orthorhombic Y2Ir5B4 in Fmmm was studied in r2SCAN, where its elastic constant (C11) equals 475 GPa, its elastic constant (C12) equals 117 GPa, its elastic constant (C13) equals 125 GPa, its elastic constant (C22) equals 358 GPa, its elastic constant (C23) equals 164 GPa and its elastic constant (C33) equals 450 GPa. Within r2SCAN, tetragonal SrCo4B4 in P42/n is found to have an elastic constant (C11) of 321 GPa, an elastic constant (C12) of 123 GPa, an elastic constant (C13) of 112 GPa, an elastic constant (C33) of 476 GPa, an elastic constant (C44) of 113 GPa and an elastic constant (C66) of 110 GPa. monoclinic In2GaAlTe4 in C2 was studied in r2SCAN+rVV10 (remark: elastically unstable), where its elastic constant (C11) equals 26.8 GPa, its elastic constant (C12) equals 21.6 GPa, its elastic constant (C13) equals 7.0 GPa, its elastic constant (C22) equals 28.5 GPa, its elastic constant (C23) equals 18.0 GPa and its elastic constant (C33) equals 96.5 GPa. Within r2SCAN+rVV10, trigonal Na2ThAs2 in P-3m1 is found to have an elastic constant (C11) of 102 GPa, an elastic constant (C12) of 30.7 GPa, an elastic constant (C13) of 29.1 GPa, an elastic constant (C33) of 66.0 GPa, an elastic constant (C44) of 28.9 GPa and an elastic constant (C14) of 2.2 GPa.